## Na3SmMn3O3(AsO4)3 [P63/m]
r2SCAN+U results
absolute difference between majority- and minority-spin VBM energies: 1.41 eV
fully spin-polarised energy range at the bottom of the conduction band: 1.47 eV

## Na₄ErY₃Se₈ [#166]
r2SCAN+rVV10 results
formation energy: -1.99 eV per atom

## Ba6P3N [R-3]
r2SCAN+rVV10 results
band gap pressure coefficient: 5.0 meV/GPa
theoretical volume deformation potential of the band gap aV: -0.13 eV
theoretical direct-gap volume deformation potential aV: 0.02 eV
bulk modulus of elasticity: 25.0 GPa

## Ca₂Cu₅Si₃ [#72]
r²SCAN results
free-carrier plasma frequency: 3.78 eV
vF,rms: 4.94 ×10⁵ m/s
ρ0 × λ: 18.2 ×10⁻¹⁶ Ω m²
lowest free-carrier plasma energy: 3.29 eV
Drude plasma energy (maximum over directions): 4.31 eV
ρ × λ (best axis): 14.0 ×10⁻¹⁶ Ω m²

## CaAu₆Zn₂ [#191]
r²SCAN results
CIE L*: 84
a*: 2
CIELAB b*: 2
CIELAB chroma C*: 3

## LiH₂Cl [#38]
HSE results
theoretical direct gap Eg^dir: 7.86 eV
theoretical band gap in the presence of spin-orbit coupling: 7.79 eV

## Ca2Rh3ZnGa4 [P-4m2]
r²SCAN results
ε2^inter(3 eV): 9.0
ε2^inter(5 eV): 4.8

## EuTe [Pm-3m]
r2SCAN+rVV10 results
density of states at the Fermi level: 0.23 per eV per atom

## C₄H₃N₅ [#14]
HSE results
theoretical E_gap: 4.46 eV

## Ga₄GeS₇ [#7]
r²SCAN results
formation energy: -0.72 eV per atom

## BaAg₂ZnF₈ [#2]
r²SCAN results
electron effective mass: 16.00 m_0

## Hf₅VSi₄ [#83]
r²SCAN results
average atomic basin volume of hafnium from Bader analysis: 15.3 Å^3
average atomic basin volume of vanadium from Bader analysis: 14.6 Å^3
average atomic basin volume of silicon from Bader analysis: 20.4 Å^3

## SrCu2F8 [C2/m]
r2SCAN+rVV10 results
mh* (DOS): 12 m_0
VB effective density of states at 300 K: 1e+21 cm^-3
splitting of the top two valence bands: 0.02 eV

## 4H-barium rhodate [#194]
r²SCAN results
site-averaged Rh spin moment (incl. induced contributions): 0.99 μB

## Sn2SbO6 [P42/mnm]
r²SCAN results
ε2^inter(0.5 eV): 7.4
ε2^inter(0.75 eV): 2.0
ε2^inter(1 eV): 0.74
ε2^inter(1.25 eV): 0.30
ε2^inter(1.5 eV): 0.18
ε2^inter(2 eV): 3.1

## TlSrMoF₆ [#163]
HSE results
largest absolute integrated magnetization in any Mo atomic sphere: 1.76 μB

## RhV₃Te₈ [#12]
r2SCAN+rVV10 results
rhodium 4d density of states at the Fermi energy per eV per rhodium atom: 0.18
vanadium 3d density of states at the Fermi energy per eV per vanadium atom: 0.71
tellurium 5s density of states at the Fermi energy per eV per tellurium atom: 0.006
tellurium 5p density of states at the Fermi energy per eV per tellurium atom: 0.24

## NaVOF4 [P21/c]
r²SCAN results
E above hull: 0.0 meV atom⁻¹
cohesion energy: 4.72 eV per atom
crystal density: 2.98 g/cm³

## Ba₅In [#123]
r²SCAN results
formation energy: -0.21 eV per atom

## Ca₄In₃Ge [#25]
r²SCAN results
theoretical E_gap: 0.00 eV

## Y₅Pd₂Sb [#140]
r²SCAN results
average atomic basin volume of yttrium from Bader analysis: 18.9 Å^3
average atomic basin volume of palladium from Bader analysis: 32.7 Å^3
average atomic basin volume of antimony from Bader analysis: 43.2 Å^3

## Ag2TiO3 [C2/c]
r²SCAN results
4d orbital population per Ag atom (occupied states): 9.8
barycentre of the filled part of the Ag 4d band referenced to the valence band edge Ev: -2.54 eV
3d orbital population per Ti atom (occupied states): 2.0
barycentre of the filled part of the Ti 3d band referenced to the valence band edge Ev: -3.73 eV
2p orbital population per O atom (occupied states): 5.0
barycentre of the filled part of the O 2p band referenced to the valence band edge Ev: -3.15 eV

## Ca₃Ir₇B₂ [#166]
r²SCAN results
ε2^inter(0.5 eV): 90
ε2^inter(0.75 eV): 68
ε2^inter(1 eV): 68
ε2^inter(1.25 eV): 61
ε2^inter(1.5 eV): 46
ε2^inter(2 eV): 25

## NaHgIn [#187]
r²SCAN results
free-carrier plasma frequency: 5.59 eV
vF,rms: 10.1 ×10⁵ m/s
ρ0 × λ: 16.7 ×10⁻¹⁶ Ω m²
lowest free-carrier plasma energy: 4.97 eV
Drude plasma energy (maximum over directions): 6.65 eV
ρ × λ (best axis): 13.3 ×10⁻¹⁶ Ω m²